Calculated properties

Q: What does r²SCAN+rVV10 on rev-vdW-DF2 geometries give for an ordered monolayer of the carboxylic acid C11H5F17O2 (R-COOH → RCOO* + ½ H2, R = 1H,1H,2H,2H-perfluorodecyl) on bare Cu(100) (3.16 molecules per nm², 1 per cell) (remark: this kind of calculation missed its lab check; such changes were mostly too negative)?
A: The change in work function on coating is 0.58 eV.

Q: What does rev-vdW-DF2 give for an ordered monolayer of the sulfonic acid C12H26O3S (R-SO3H → RSO3* + H*, R = dodecyl, H* on a surface anion) on bare α-Al2O3(0001) (3.41 molecules per nm², 2 per cell) (remark: this kind of calculation missed its lab check; such changes were mostly too negative)?
A: The change in work function on coating (the step in the vacuum level, with no band bending) is -0.14 eV.